Computed values

Q: What does rev-vdW-DF2 give for Ti2VSnSe8 (P3m1) (on the lattice of W2VSnSe8)?
A: The density of states within about 0.4 eV of the Fermi energy is 0.450 states/eV per atom, the electron spin polarization in an energy window around E_F is 21.39 % and the largest local magnetic moment (spin contribution) is 1.038 Bohr magnetons.

Q: What does TM give for intermetallic Mn₂Ir₅Rh₅ (No. 47) (shear strain of +4.5% between the [010] and [100] directions)?
A: The density of states within about 0.4 eV of the Fermi energy is 1.018 states/eV per atom, the electron spin polarization in an energy window around E_F is 24.35 % and the largest local magnetic moment (spin contribution) is 2.909 Bohr magnetons.

Q: What does r²SCAN give for Pt3Ni5 (R3m) (no spin)?
A: The density of states within about 0.4 eV of the Fermi energy is 1.945 states/eV per atom and the total energy minus that of the run with ferromagnetic starting moments is 158.8 meV per Ni atom.

Q: What does GGA-PBEsol give for intermetallic Ta₂TiWCo₈ (No. 115) (pressure: 8 GPa)?
A: The density of states within about 0.4 eV of the Fermi energy is 1.421 states/eV per atom, the electron spin polarization in an energy window around E_F is -5.30 % and the largest local magnetic moment (spin contribution) is 0.182 Bohr magnetons.

Task: estimate the r2SCAN+SOC result for zirconium titanium nitride (ZrTiN₂) (No. 5).
Answer: density of states within about 0.4 eV of the Fermi energy 0.404 states/eV per atom

Task: estimate the SCAN+rVV10 result for TaW3SSe7 (P3m1) (-1.5% uniaxial strain along [11-20]).
Answer: density of states within about 0.4 eV of the Fermi energy 0.203 states/eV per atom

Q: What does mBEEF give for HfSe₂SnTe₂ (No. 156)?
A: The density of states within about 0.4 eV of the Fermi energy is 0.205 states/eV per atom.

Q: What does HSE give for tin silicide (Sn₉Si₇) (No. 156) (pressure: 6 GPa)?
A: The density of states within about 0.4 eV of the Fermi energy is 0.105 states/eV per atom.

Q: What does PBEsol+D3(BJ) give for AsIn₈P₃Sb₂ (No. 6)?
A: The density of states within about 0.4 eV of the Fermi energy is 0.363 states/eV per atom.

Task: estimate the SOGGA result for Mg3Pb4S7 (R-3m).
Answer: density of states within about 0.4 eV of the Fermi energy 0.043 states/eV per atom

Task: estimate the HISS result for platinum lead germanide (Pt₁₀PbGe) (No. 47) (constrained to the Pt₁₀SnPb lattice).
Answer: density of states within about 0.4 eV of the Fermi energy 0.523 states/eV per atom

Task: estimate the HSE result for manganese iridium rhodium selenide (Mn₃IrRhSe₈) (No. 8) (pressure: 4 GPa) (remark: not the ground state; doubtful: this method may have relaxed the cell to another structure than the given one).
Answer: density of states within about 0.4 eV of the Fermi energy 0.177 states/eV per atom, electron spin polarization in an energy window around E_F 87.04 % and largest local magnetic moment (spin contribution) 4.489 Bohr magnetons

Q: What does r²SCAN give for intermetallic Pt₅Ni₃ (No. 65) (↑↓↑↓ spin stacking of (100) planes)?
A: The density of states within about 0.4 eV of the Fermi energy is 1.382 states/eV per atom and the largest local magnetic moment (spin contribution) is 0.859 Bohr magnetons.

Task: estimate the MS0 result for intermetallic CrGa (No. 221) (uniaxial strain ∥ [111]: -1.6%).
Answer: density of states within about 0.4 eV of the Fermi energy 0.446 states/eV per atom and largest local magnetic moment (spin contribution) 3.419 Bohr magnetons

Task: estimate the HSE result for intermetallic Hf₉Pd₁₁ (No. 87).
Answer: density of states within about 0.4 eV of the Fermi energy 0.469 states/eV per atom

Task: estimate the r²SCAN result for intermetallic Fe₂PdNi₅ (No. 55).
Answer: density of states within about 0.4 eV of the Fermi energy 0.642 states/eV per atom, electron spin polarization in an energy window around E_F -58.78 % and largest local magnetic moment (spin contribution) 3.196 Bohr magnetons